LAK predicts that a neutral Cd vacancy in MgCdZn2S4 [Amm2] (32-atom cell) (remark: doubtful: the moment doesn't fit the electron count, so bands are partly filled on this k-mesh) has a total spin moment per cell of 1.333 μB and a largest local magnetic moment (spin contribution) of 0.246 μB. PBEsol predicts that Ta3Ge4Si2 [C222] has a mean atomic volume of 15.4 Å³ per atom.